(001)-oriented Si with an otherwise Cl-saturated 2×1 surface reconstruction, reaction CH3* + H* → CH4(g) (recombinative desorption) at the two atoms of one dimer (Si-CH3 and Si-H), 2.36 nm² cell | transition-state theory on HSE06-D3(BJ)//r2SCAN+rVV10 with a CCSD(T) cluster correction (remark: r2SCAN+rVV10 missed its lab check on barriers; the reference surface relaxed to a lower form) | decadic logarithm of the unimolecular rate constant in s⁻¹ for barrier crossing at 400 °C -8.7 | decadic logarithm of the unimolecular rate constant in s⁻¹ for barrier crossing at 600 °C -3.5 | decadic logarithm of the unimolecular rate constant in s⁻¹ for barrier crossing at 800 °C -0.2 | decadic logarithm of the unimolecular rate constant in s⁻¹ for barrier crossing at 1000 °C 2.0